r2SCAN+rVV10 run on C25H32F6NO2PRu [P1] finished: nearest neighbours (H–O) = 0.97 Å, nearest neighbours (N–H) = 1.02 Å, nearest neighbours (H–C) = 1.08 Å, nearest neighbours (C–O) = 1.23 Å, nearest neighbours (C–C) = 1.39 Å, nearest neighbours (P–F) = 1.61 Å